The (010) surface plane of SnMgO$_{2}$ (P2$_{1}$/m, monoclinic) (5.3 Å thin film) was studied in PBE+D3(BJ) (remark: doubtful: it includes the strain energy of another functional's geometry), where its surface energy per unit area equals 1.05 J/m^2. A 2D slab of In$_{3}$GaSe$_{4}$ was studied in MACE-MPA-0 (machine-learned potential), where its average in-plane Young's modulus Y$_{2D}$ equals 51.64 N/m and its mixing energy relative to isostructural InSe and GaSe sheets equals 9.623 meV/atom. Ca$_{2}$HfGeO$_{6}$ (Fm$\bar{3}$m, cubic) was studied in DFT-PBEsol, where its shear modulus (VRH average) equals 86.56 GPa, its aggregate Young's modulus Y (VRH) equals 225.2 GPa, its C$_{11}$ equals 356.0 GPa, its C$_{12}$ equals 104.9 GPa, its C$_{44}$ equals 67.24 GPa and its maximum zone-centre vibrational frequency of the computational cell equals 893.0 1/cm. The (010) surface of Ta2W3 (Fmmm) (6.8 Å film) was studied in DFT-PBEsol, where its nearest-neighbor distance averaged over all atoms equals 2.717 Å, its film thickness measured between the outermost atomic centers equals 4.615 Å and its shortest interatomic distance d$_{min}$ equals 2.686 Å. Within PBE+D3(BJ), the (10$\bar{1}$0) surface plane of WZ aluminum arsenide (7.0 Å thin film) is found to have a computed smallest direct gap of 1.815 eV. Measurements on bulk AlAs (F-43m) find a smallest direct gap of 3.0 eV (approximate). Within RPBE, the (110) surface plane of B2 cobalt aluminide (Pm$\bar{3}$m, cubic) (22.2 Å thin film) is found to have an average DOS within approximately ±0.2 eV of the Fermi level of 0.483 states/eV per atom. Within PBEsol+D3(BJ), the (0001) surface plane of InCu$_{3}$O$_{2}$ (R$\bar{3}$m, rhombohedral) (16.2 Å thin film) is found to have an average DOS within approximately ±0.2 eV of the Fermi level of 0.051 states/eV per atom. MgZnHg$_{2}$Te$_{4}$ (I$\bar{4}$, tetragonal) was studied in DFT-PBE, where its hole effective mass (harmonic mean over directions) equals 0.132 mₑ. Within DFT-HSE06, the (100) surface of TiO2(B) (C2/m) (17.3 Å film) is found to have an ionization potential of 8.54 eV. In the lab, TiO2 (anatase, I41/amd) shows an ionisation energy of 7.3 eV (valence band maximum relative to vacuum). Within DFT (LDA), a neutral vacant N site (next to 6 Sc) in Sc$_{2}$AlN$_{3}$ (P$\bar{3}$m1, trigonal) (24-atom simulation cell, with respect to the elemental phases) (remark: doubtful: it includes the strain energy of another functional's geometry) is found to have an energy of formation of 4.81 eV. Within SevenNet-0 (machine-learned potential), a neutral vacant Os site in Cr3Si-type Nb$_{3}$Os (32-atom supercell, Nb-rich conditions) is found to have an energy of formation of 2.47 eV. AgCuAl (Imm2, orthorhombic) was studied in DFT-PBE, where its average DOS within approximately ±0.2 eV of the Fermi level equals 0.220 states/eV per atom and its average v$_{F}$ equals 11.17 10⁵ m/s.